r²SCAN+rVV10 gives the reaction Ga(CH3)3(g) → Ga(CH3)2* + CH3* (dissociative adsorption; Ga(CH3)2 goes to the As atom and CH3 to the Ga atom) at two bonded surface atoms (bare Ga and bare As) on clean GaAs(110) surface under +1.5% in-plane strain (1.39 nm² cell) a length of the new Ga-As bond in the product of 2.42 Å and a length of the new C-Ga bond in the product of 1.97 Å.